Simulation summary

| Formula | System | Theory | Remark | Result |
|---|---|---|---|---|
| alpha-quartz SiO<sub>2</sub> | carbon–hydrogen complex (C<sub>O</sub>–H<sub>i</sub>), charge 0, spin 1/2, about C1 symmetry, nucleus: O with 2 Si at 1.61 to 1.62 Å, 2.8 Å from the atom with the most spin | r2SCAN on HSE06 geometries | in a test radical the isotropic part was over 25% off the all-electron value | isotropic ¹⁷O hyperfine coupling a -7.42 MHz; axial ¹⁷O hyperfine coupling b (A∥ = a + 2b) -3.12 MHz |
| m-HfO<sub>2</sub> | cobalt-for-hafnium substitution, charge 0, spin 5/2, about C1 symmetry, nucleus: O with 1 Co at 1.85 Å and 2 Hf at 2.09 to 2.16 Å, 1.85 Å from the atom with the most spin | HSE06 | a lower, rearranged state exists | isotropic ¹⁷O hyperfine coupling a -17.9 MHz; axial ¹⁷O hyperfine coupling b (A∥ = a + 2b) 3.66 MHz; quadrupole coupling eQVzz/h of ¹⁷O -1.98 MHz; field-gradient asymmetry η 0.77; net spin on the atom (in its Voronoi cell) 0.313 electrons; net s spin on the atom (in its PAW sphere) 0.012 electrons |